* Ti2HfS6 (space group P-31m), -1.5% (0001) biaxial strain: rVV10 strain energy per atom 4.957 meV/atom, direction-averaged in-plane stress σip (positive for tension) -2.632 GPa
* Cd2HgZn3S6 (space group P3m1), +2% biaxial strain in the (10-10) plane: r²SCAN strain energy per atom 5.923 meV/atom, direction-averaged in-plane stress σip (positive for tension) 2.101 GPa
* Ga4P3As (space group P3m1), +1% (11-20) biaxial strain: PBEsol strain energy per atom 2.260 meV/atom, direction-averaged in-plane stress σip (positive for tension) 1.730 GPa
* zinc blende ZnSe, (110) in-plane biaxial strain of +2%, no out-of-plane cell relaxation: Stillinger-Weber (force field) strain energy per atom 8.346 meV/atom, direction-averaged in-plane stress σip (positive for tension) 2.938 GPa
* CsFrAt2 (space group P4/mmm), (001) in-plane biaxial strain of +1.6%, no out-of-plane cell relaxation: r²SCAN+rVV10+SOC strain energy per atom 2.443 meV/atom, direction-averaged in-plane stress σip (positive for tension) 0.458 GPa
* SrBa4Te5 (space group R-3m), +3.6% [0001] uniaxial strain, lateral dimensions fixed: r²SCAN strain energy per atom 8.258 meV/atom, uniaxial stress (tension positive) 1.703 GPa
* cubic ZnTe, +1.5% [001]/[110] shear strain: bond-order (force field) strain energy per atom 0.508 meV/atom, shear component of the stress tensor 0.396 GPa
* MgTe (space group R-3m), -3% [11-20] uniaxial strain, lateral dimensions fixed: rev-vdW-DF2 strain energy per atom 5.029 meV/atom, uniaxial stress (tension positive) -1.635 GPa